Calculated properties

Crystal & Space group & Case & Theory & Remark & Energy of formation [eV] \\
\hline
Sc$_2$GaAlN$_4$ & C2/m, no. 12 & neutral Al on the Sc site, relative to the pure elements, supercell of 32 atoms & PBEsol & - & 1.62 \\
YCu$_2$As$_2$ & P$\bar{3}$m1, no. 164 & neutral Y vacancy, relative to the pure elements, supercell of 30 atoms & PBEsol & - & 4.94 \\
Sc$_2$FePt & Fm$\bar{3}$m, no. 225 & neutral Sc vacancy, relative to the pure elements, supercell of 32 atoms & PBEsol & - & 3.85 \\
Zr3Pd3Zn2Al & Amm2 & neutral Pd interstitial, 27-atom cell, from the pure elements & PBEsol & doubtful: it relaxed to a cell whose proportions differ from the given one's by over 8% & 1.18 \\
RbLiSiF$_6$ & P312, no. 149 & neutral O at an interstitial site, relative to the pure elements, supercell of 27 atoms & HSE06 & - & 2.72 \\
Ca$_2$Pd$_4$Ge$_3$Si & P$\bar{4}$m2, no. 115 & neutral Si self-interstitial, relative to the pure elements, supercell of 30 atoms & BEEF-vdW & doubtful: it includes the strain energy of another functional's geometry & 1.83 \\
YbHg & Pm$\bar{3}$m, no. 221 & neutral Hg self-interstitial, Yb-rich case, periodic cell with 32 atoms & r2SCAN & doubtful & 3.44 \\
Sc$_5$TeSe$_5$ & P$\bar{1}$, no. 2 & neutral Se vacancy (site 2 of 3), relative to the pure elements, supercell of 33 atoms & AM05 & doubtful: it includes the strain energy of another functional's geometry & 4.13 \\
Ag$_3$GeS$_4$ & I$\bar{4}$2m, no. 121 & neutral He at an interstitial site, relative to the pure elements, supercell of 32 atoms & r2SCAN & - & 0.65 \\
W3MoGe2Si6 & Pm & neutral Si vacancy (next to 1 Mo, 5 Si and 4 W), 24-atom cell, from the pure elements & rev-vdW-DF2 & doubtful: it includes the strain energy of another functional's geometry & 2.61 \\
Hf3Fe2Ni & P4/mmm & neutral Ni-on-Fe antisite, 24-atom cell, from the pure elements & MACE-MPA-0 (machine-learned potential) & - & -0.18 \\
KNa$_2$LaCl$_6$ & R3, no. 146 & neutral Cl vacancy (site 2 of 2), relative to the pure elements, supercell of 30 atoms & PBEsol & - & 4.33 \\